Calculated properties

Formula & Space group & System & Functional & Substitution energy [eV] \\
\hline
HfCoSi & No. 62 & gold incorporated on the cobalt sublattice (Au$_{Co}$), 1 in 8 & r²SCAN+rVV10 & 0.78 \\
Mg$_2$Zn$_5$S$_7$ & No. 160 & silver incorporated on the magnesium sublattice (Ag$_{Mg}$) (site 2 of 2), 1 in 6 & r2SCAN & 4.12 \\